Computed values

## gas-phase electron-impact dissociative ionization OAc + e⁻ → CH3⁺ + CO2 + 2e⁻, parent molecule: the neutral radical of the acetato ligand
B2GP-PLYP-D3(BJ)//ωB97X-D3(BJ) results
remark: not checked against measurements
thermochemical threshold energy at 0 K: 9.07 eV

## gas-phase dissociative ionization e⁻ + TiCl4(OMe2) → TiCl3(OMe2)⁺ + Cl + 2 e⁻
PBE0-D3(BJ)//ωB97X-D3(BJ) results
remark: not checked against measurements
thermochemical threshold energy at 0 K: 10.25 eV